{"compound": "rhombohedral Os4SiGe3", "space_group": "R3", "method": "HSE06", "photon energy at which the absorption coefficient reaches 10 μm⁻¹ [eV]": 1.826, "R(589 nm) [%]": 42.56, "n(589 nm)": 4.666, "imaginary refractive index (589 nm)": 0.624, "n(193 nm)": 3.237, "imaginary refractive index (193 nm)": 1.868}
{"compound": "tetragonal HfZr4C4", "space_group": "I4/m", "system": "(100) face, 11.1 Å thick film", "method": "r²SCAN+SOC", "electron work function [eV]": 3.1}
{"compound": "monoclinic PbHfO3", "space_group": "P2_1/m", "system": "Sb substitutional on Pb (Sb_Pb), 12.5% Sb substitution", "method": "LAK", "remark": "doubtful", "total spin magnetic moment of the cell [μ_B]": 0.333, "maximum local spin moment [μ_B]": 0.032}
{"compound": "CoNiCu4", "space_group": "P3m1", "method": "PBEsol", "electronic density of states near the Fermi level (within about 0.2 eV) [states/eV per atom]": 0.716, "spin polarisation of the electronic states near the Fermi level [%]": -53.72, "G_Hill [GPa]": 74.30, "modulus of elasticity (Hill average) [GPa]": 197.0, "elastic tensor component C11 [GPa]": 320.8, "elastic tensor component C12 [GPa]": 139.7}
{"compound": "LaIr2Al2", "system": "(100) thin film, ~8 Å thick, indexed on the ordered crystal's axes, outermost Al replaced by In", "method": "HSE06", "electron work function [eV]": 3.8}
{"compound": "monoclinic Nb11PdSe16", "space_group": "Pm", "method": "HISS", "electronic density of states near the Fermi level (within about 0.4 eV) [states/eV per atom]": 0.239}
{"compound": "rhombohedral Ta2AlC", "space_group": "R3m", "system": "(11-20) face, 7.7 Å thick film", "method": "HSE06", "computed band gap [eV]": 0.0, "experiment": "bulk Ta2AlC (211 MAX phase, P63/mmc): band gap 0 eV (a metal, no gap)"}
{"compound": "CaC6", "space_group": "R-3m", "method": "r²SCAN", "electronic density of states near the Fermi level (within about 0.2 eV) [states/eV per atom]": 0.192}
{"compound": "monoclinic Ti2VO5", "space_group": "C2/c", "system": "Hf substitutional on Ti (Hf_Ti), 1 in every 8 substituted", "method": "HISS", "computed largest gap near EF [eV]": 1.030, "computed energy gap between occupied and unoccupied states [eV]": 1.030, "total spin magnetic moment of the cell [μ_B]": 12, "maximum local spin moment [μ_B]": 2.236}
{"compound": "MgZnTe2", "space_group": "Pna21", "system": "(010) surface, 8.9 Å film", "method": "HSE06", "surface energy σ [J/m²]": 0.3}
{"compound": "monoclinic BiIn2GaS6", "space_group": "P2_1/m", "system": "(010) face, 7.6 Å thick film", "method": "r²SCAN+D4", "ionisation energy [eV]": 6.6}
{"compound": "CsCl-type IrAl", "system": "vanadium substitutional on Ir, 1 in every 16 substituted", "method": "PBEsol+SOC", "electronic density of states near the Fermi level (within about 0.4 eV) [states/eV per atom]": 0.259, "total spin magnetic moment of the cell [μ_B]": 2.96, "maximum local spin moment [μ_B]": 2.086, "maximum absolute local orbital moment [μ_B]": 0.014}